{"compound": "tetragonal Al3 Ni4 Zn1", "space_group": "P4/mmm", "method": "r2SCAN", "ε1 at 633 nm": -2.6, "imaginary dielectric function ε2(633 nm)": 8.4}
{"compound": "trigonal Hg1 P1 Sb1", "space_group": "P3m1", "method": "r2SCAN+rVV10", "ε1 at 633 nm": 7.1, "imaginary dielectric function ε2(633 nm)": 32}